First-principles data

r²SCAN predicts that Ca₂CrO₁₂Re₂ (C2/c, No. 15) has a compression modulus of 46 GPa.
r²SCAN+rVV10 predicts that CrInNbO₇ (P3̄, No. 147) has a compression modulus of 52 GPa.
GGA-PBEsol gives LuSiTi (P4/nmm, No. 129) a compression modulus of 103 GPa.
r²SCAN gives CoZr7Br6 (R-3) a compression modulus of 30 GPa.